Simulation summary

solid Ti(C6H7N2)2(NMe2)2 (C6H7N2 has SMILES CN=c1cccc[n-]1), molecular crystal, space group Fdd2, 2 formula units per primitive cell by rev-vdW-DF2 => density 1.298 g/cm³, shortest lattice constant 8.510 Å, middle lattice constant 13.502 Å, longest lattice constant 31.193 Å
lutetium-doped ZrO2 in the polar Pca2_1 phase, Lu on 6.25% of cation sites with compensating V_O on 1.56% of O sites, (001) thin film under 0% biaxial strain, one quasirandom Zr30Lu2O63 supercell by r2SCAN+rVV10 => density 6.224 g/cm³, effective polar phonon frequency 301 cm-1
lutetium-doped wurtzite Al0.83Sc0.17N (2.08% of cation sites), zero stress, one Al39Sc8LuN48 special quasirandom structure (SQS) by r2SCAN+rVV10 => density 3.535 g/cm³, effective polar phonon frequency (perpendicular to c) 637 cm-1, effective polar phonon frequency (along c) 550 cm-1
Mg-doped monoclinic Hf0.5Zr0.5O2 (P21/c) with Mg on 9.38% of cation sites and charge-compensating vacancies on 4.69% of O sites, zero stress, one Zr15Hf14Mg3O61 special quasirandom structure (SQS) by r2SCAN+rVV10 => density 7.413 g/cm³, effective polar phonon frequency 346 cm-1
Gd-Ta co-doped m-HfO2 (P21/c), 3.12 cat% Gd and 3.12 cat% Ta, zero stress, one Hf30GdTaO64 special quasirandom structure (SQS) by r2SCAN+rVV10 => density 10.143 g/cm³, effective polar phonon frequency 343 cm-1
VF5 crystal, chain structure, space group Pnma, 8 formula units per primitive cell by rev-vdW-DF2 => density 2.865 g/cm³, shortest lattice constant 5.449 Å, middle lattice constant 7.488 Å, longest lattice constant 16.583 Å
barium-doped Hf0.5Zr0.5O2 in the polar Pca2_1 phase, Ba on 3.12% of cation sites with compensating V_O on 1.56% of O sites, (111) thin film under +3% biaxial strain, one quasirandom Zr16Hf15BaO63 supercell by r2SCAN+rVV10 => density 7.833 g/cm³, effective polar phonon frequency 265 cm-1
Sc-V co-doped m-ZrO2 (P21/c), 6.25 cat% Sc and 6.25 cat% V, zero stress, one Zr28Sc2V2O64 special quasirandom structure (SQS) by r2SCAN+rVV10 => density 5.619 g/cm³, effective polar phonon frequency 337 cm-1
polar orthorhombic HfO2 (space group Pca2_1) with 3.12% of the cations replaced by Si and 3.12% by Ti, zero stress, one Hf30SiTiO64 special quasirandom structure (SQS) by r2SCAN+rVV10 => density 10.170 g/cm³, effective polar phonon frequency 293 cm-1
indium-doped wurtzite GaN (16.7% of cation sites), (0001) thin film under -3% biaxial strain, one quasirandom Ga40In8N48 supercell by r2SCAN+rVV10 => density 6.639 g/cm³, effective polar phonon frequency (perpendicular to c) 572 cm-1, effective polar phonon frequency (along c) 547 cm-1
copper dialuminide (space group I4/mcm), randomly distributed substitutional Cu on Al sites, Al-site fraction 4%, overall site fraction 2.9/100 by GGA-PBEsol => density 4.66 g/cm³, volume change from the perfect crystal with as many sites (uncertain by 0.5 points or more) -1.1 %
Fe-doped monoclinic Hf0.5Zr0.5O2 (P21/c) with Fe on 18.8% of cation sites and charge-compensating vacancies on 4.69% of O sites, zero stress, one Hf13Zr13Fe6O61 special quasirandom structure (SQS) by r2SCAN+rVV10 (remark: an electronic state is unsure) => density 7.327 g/cm³, effective polar phonon frequency 340 cm-1
iron-doped Hf0.5Zr0.5O2 in the polar Pca2_1 phase, Fe on 6.25% of cation sites with compensating V_O on 1.56% of O sites, zero stress, one Hf15Zr15Fe2O63 special quasirandom structure (SQS) by r2SCAN+rVV10 => density 8.025 g/cm³, effective polar phonon frequency 299 cm-1
barium-doped tetragonal HfO2 (space group P42/nmc) with Ba on 3.12% of its cation sites and compensating vacancies on 1.56% of its O sites, epitaxially strained to the (111) plane of the polar phase at +1% biaxial strain, in its own lowest-energy orientation, single Hf31BaO63 SQS by r2SCAN+rVV10 (remark: the tetragonal cell is distorted, and is tetragonal only on average) => density 10.345 g/cm³, effective polar phonon frequency 239 cm-1
amorphous-phase Ta40W35Si25, spin-restricted by PBEsol on rescaled r2SCAN cells (remark: not checked against measurements; a learned potential made the glass) => density 14.89 g/cm³
amorphous-phase TeO2 by r2SCAN+rVV10 (remark: a learned potential made the glass) => density 5.61 g/cm³
amorphous Ir80B20, melt-quenched by GGA-PBEsol (remark: a learned potential made the glass) => density 19.7 g/cm³
ferroelectric orthorhombic (Pca2_1) Hf0.5Zr0.5O2 with 3.12% uncompensated oxygen vacancies (per O site), (111) thin film under 0% biaxial strain, one quasirandom Hf16Zr16O62 supercell by r2SCAN+rVV10 => density 8.254 g/cm³, effective polar phonon frequency 315 cm-1
Zr2Al2O7 glass, over 5 supercells of 110 atoms each by r2SCAN+rVV10 (remark: a learned potential made the glass) => density 4.66 g/cm³
Mo3Al (space group Pm-3n), randomly distributed substitutional Al on Mo sites, Mo-site fraction 16%, overall site fraction 12.0/100 by GGA-PBEsol => density 7.85 g/cm³, volume change from the perfect crystal with as many sites (uncertain by 0.5 points or more) 0.8 %
titanium disilicide (space group Cmcm), randomly distributed substitutional Si on Ti sites, Ti-site fraction 36%, overall site fraction 12.1/100 by GGA-PBEsol (remark: the lattice partly rebuilt itself on relaxing; not fully relaxed) => density 3.67 g/cm³, volume change from the perfect crystal with as many sites (uncertain by 0.5 points or more) 4.9 %
iridium monosilicide (space group Pnma), randomly distributed substitutional Si on Ir sites, Ir-site fraction 12%, overall site fraction 6.0/100 by GGA-PBEsol (remark: a cell changed shape, which a film might not allow) => density 11.6 g/cm³, volume change from the perfect crystal with as many sites (uncertain by 0.5 points or more) 2.1 %
Ti-doped tetragonal Hf0.5Zr0.5O2 (P42/nmc) with 6.25% of the cation sites substituted, epitaxially strained to the (111) plane of the polar phase at 0% biaxial strain, in its own lowest-energy orientation, single Hf15Zr15Ti2O64 SQS by r2SCAN+rVV10 (remark: the tetragonal cell is distorted, and is tetragonal only on average) => density 8.027 g/cm³, effective polar phonon frequency 194 cm-1
polar orthorhombic (Pca21) ZrO2 with N on 3.12% of the anion sites and compensating vacancies on 1.56% of the O sites, +2% biaxially strained (001) film, modeled with a cell of Zr32O61N2 by r2SCAN+rVV10 => density 5.819 g/cm³, effective polar phonon frequency 287 cm-1
solid Ga(C7H9N)Cl2H (C7H9N has SMILES Cc1cncc(C)c1), molecular crystal, SG P21/c, 4 f.u./primitive cell by rev-vdW-DF2 => density 1.703 g/cm³, lattice constant along the unique axis 8.844 Å, lowest optical phonon wavenumber at Γ 30 cm-1
polar orthorhombic (Pca21) Hf0.5Zr0.5O2 with Sn on 6.25% of the cation sites, stress-free, one quasi-random Hf15Zr15Sn2O64 cell by r2SCAN+rVV10 => density 8.219 g/cm³, effective polar phonon frequency 307 cm-1
iridium (space group Fm-3m), randomly distributed substitutional Al on Ir sites, c = 12.0/100 per lattice site by GGA-PBEsol => density 20.4 g/cm³, volume change from the perfect crystal with as many sites (uncertain by 0.5 points or more) -0.4 %
monoclinic (P21/c) ZrO2 with Y on 12.5% of the cation sites and Mo on 6.25% of the cation sites, stress-free, one quasi-random Zr26Y4Mo2O64 cell by r2SCAN+rVV10 => density 5.792 g/cm³, effective polar phonon frequency 334 cm-1
scandium-doped wurtzite AlN (16.7% of cation sites) with dopants filling consecutive basal planes in turn, σ = 0, Al40Sc8N48 supercell by r2SCAN+rVV10 => density 3.325 g/cm³, effective polar phonon frequency (perpendicular to c) 638 cm-1, effective polar phonon frequency (along c) 586 cm-1
monoclinic (P21/c) ZrO2 with Ba on 6.25% of the cation sites and compensating vacancies on 3.12% of the O sites, clamped to the polar phase's (111) plane at +2% biaxial strain, in its own lowest orientation, one quasi-random Zr30Ba2O62 cell by r2SCAN+rVV10 => density 6.001 g/cm³, effective polar phonon frequency 327 cm-1
Cd-doped monoclinic Hf0.5Zr0.5O2 (P21/c) with Cd on 6.25% of cation sites and charge-compensating vacancies on 3.12% of O sites, zero stress, one Hf15Zr15Cd2O62 special quasirandom structure (SQS) by r2SCAN+rVV10 => density 7.833 g/cm³, effective polar phonon frequency 343 cm-1
manganese-doped tetragonal ZrO2 (space group P42/nmc) with Mn on 3.12% of its cation sites and compensating vacancies on 1.56% of its O sites, zero stress, one Zr31MnO63 special quasirandom structure (SQS) by r2SCAN+rVV10 => density 6.025 g/cm³, effective polar phonon frequency 211 cm-1